{"formula": "amorphous In-Zn oxide (In:Zn = 1:3)", "case": "Zn atom (bonded to 4 O; 3.66 Å from the defect) at interstitial H (charge -1; as H on metal; nearest metals Zn at 1.6 Å, Zn at 1.7 Å, Zn at 2.8 Å, Zn at 3.1 Å and Zn at 3.2 Å)", "xc": "r2SCAN", "remark": "such values missed their lab check; a learned potential made the glass; usually not the lowest form at this charge; includes a lasting rearrangement of the glass", "QCC C_Q for Zn-67 [MHz]": 19.1, "EFG tensor asymmetry": 0.87}
{"formula": "inward transport of atomic hydrogen at the PtSi (011) facet terminated by silicon", "case": "axes b < a < c, the most weakly bound atom of an adsorbed layer of 10.1 H atoms/nm² (8 per cell), with the others left on the surface, from its most stable site up to 2.37 Å deep to that 2.37 to 4.73 Å deep", "xc": "r²SCAN+rVV10 on rescaled rev-vdW-DF2 geometries", "remark": "not checked against measurements", "overall activation barrier Ea (not ZPE-corrected) [eV]": 0.44}
{"formula": "Si2N2O", "sg": "Cmc21, #36", "case": "Cr interstitial, at the global minimum of its migration energy profile", "xc": "PBEsol", "remark": "a rival form or path lies close; the supercell may bias an open shell's anisotropy; not checked against measurements", "lowest eigenvalue of the elastic dipole tensor in charge state +2, with the Fermi level at the VBM (positive for lattice expansion) [eV]": -13.0, "elastic dipole tensor, middle principal component, q = +2, EF at VBM, positive if the defect expands the lattice [eV]": -7.6, "highest elastic dipole principal value for the defect with charge +2, Fermi level at the top of the valence band (expansion positive) [eV]": -3.9}
{"formula": "4H-SiC", "sg": "P63mc", "case": "F on C's site next to a vacancy of C, on the quasi-cubic site of C and the quasi-cubic site of C, net spin 0 μB at charge +3 and 1 μB at charge +2, in a metastable form at charge +3", "xc": "r2SCAN", "ΔQ (+3/+2) [amu^½ Å]": 1.50, "max. atomic displacement, +3/+2 [Å]": 0.19}
{"formula": "beta-Ga2O3", "sg": "C2/m", "case": "F on O's site next to Ti on Ga's site, charge +1, spin 1/2, on the O site with 3 Ga at a mean 1.91 Å and the Ga site with 6 O at a mean 2.00 Å, about C1 symmetry, nucleus: Ga with 4 O at 1.83 to 1.86 Å, 3.34 Å from the atom with the most spin", "xc": "DD-PBE0 on HSE06 geometries", "net unpaired spin inside the atomic Voronoi polyhedron [electrons]": 0.002}
{"formula": "near-interface O interstitial in the o-Hf0.5Zr0.5O2(100)/a-SiO2 stack", "case": "in a-SiO2, 0.5 Å from interface 2, nearest neighbours 1 O + 1 Zr (q = 0) and 1 Hf + 1 Si + 1 Zr (q = -2)", "xc": "HSE06", "remark": "one site in one model; the defect moves or rebonds away from this site; this method missed its lab check", "isotropic O-17 hyperfine coupling constant of the atom with the largest spin density, charge state -1 [MHz]": -41.7}
{"formula": "amorphous ternary oxide containing indium and zinc in a mole ratio of 2 to 1", "case": "O atom (bonded to 2 In and 2 Zn; 3.44 Å from the defect) at an O vacancy (charge +2; the missing O was bonded to 3 In; nearest metals In at 2.0 Å, In at 2.5 Å, In at 3.4 Å, In at 3.5 Å and In at 3.7 Å)", "xc": "r2SCAN", "remark": "not checked against measurements; a learned potential made the glass; without the cell's charged background, about 0.2 eV higher per unit of positive charge; with the core hole its sign may differ", "O 1s binding energy shift in the initial-state approximation, relative to the O mean in the pristine film [eV]": 0.45, "initial-state chemical shift of the O 1s XPS binding energy from the same atom's defect-free value [eV]": 0.09}
{"formula": "amorphous ternary oxide containing indium and zinc in a mole ratio of 1 to 1", "case": "O atom (bonded to 2 In and 2 Zn; 3.71 Å from the defect) at interstitial H (charge +1; as a hydroxyl; nearest metals In at 2.4 Å, Zn at 2.4 Å, In at 2.7 Å, Zn at 2.7 Å and In at 2.7 Å)", "xc": "LAK on r²SCAN geometries", "remark": "such values missed their lab check; a learned potential made the glass", "¹⁷O NMR quadrupolar coupling parameter C_Q [MHz]": -3.45}